Simulation summary

With AM05, we obtain for Ni3Fe2Mn (P2/m) (-2.25% biaxial strain parallel to (001), zero out-of-plane strain) a net magnetic moment of 1.30 μB per atom.
With PBE+D3(BJ), we obtain for CuSnO2 (Imma) (remark: not the ground state) a net magnetic moment of 0.17 μB per atom.
With optB88-vdW, we obtain for BiRuSc2O6 (R3) a net magnetic moment of 0.10 μB per atom.
Calculations on ScBi2FeO6 (R3) (+0.75% uniaxial strain along [0001]) with PBE (remark: not the ground state) yield a net magnetic moment of 0.50 μB per atom.
Calculations on Ni3PtFe8 (P-3m1) (uniaxially strained by +1.5% along [0001]) with SCAN yield a net magnetic moment of 2.08 μB per atom.
Calculations on Fe2Na6O5 (P42/mnm) with r2SCAN yield a net magnetic moment of 0.00 μB per atom.
With PBEsol, we obtain for Fe3Mn (P4/mmm) a net magnetic moment of 1.79 μB per atom.
With PBE, we obtain for Co5Ge2Si3 (P4/mmm) ((001) plane strained biaxially by +0.5%) a net magnetic moment of 0.30 μB per atom.
Calculations on rutile vanadium dioxide (-3.6% [001] uniaxial strain, lateral dimensions fixed) with LDA yield a net magnetic moment of 0.00 μB per atom.
Calculations on AgHoTe2 (I41/amd) with r2SCAN yield a net magnetic moment of 0.96 μB per atom.
Calculations on VHfS4 (P-3m1) with rev-vdW-DF2 yield a net magnetic moment of 0.17 μB per atom.
Calculations on MnCoPd2 (Pmmm) with PBE yield a net magnetic moment of 1.59 μB per atom.
With r2SCAN, we obtain for stannite-type copper cobalt tin selenide ((110) plane strained biaxially by +2.4%) a net magnetic moment of 0.35 μB per atom.
Calculations on Cu3Sr2O4Br2 (I4/mmm) with PW91 yield a net magnetic moment of 0.00 μB per atom.
When Fe (Im-3m) is measured, the saturation moment per atom is 2.2 μB (bulk). With LDA, we obtain for Fe (iron) (Im-3m) (ferromagnetic) a net magnetic moment of 1.95 μB per atom.
With PBEsol, we obtain for CuAgCeGe2 (I-4m2) ((001) plane strained biaxially by +0.5%) a net magnetic moment of 0.15 μB per atom.